DFT results

PBE gives the MnP-type PdSi(100) surface (8.3 Å thick) (remark: doubtful: it includes the strain energy of another functional's geometry) a surface energy of 1.5 J/m2.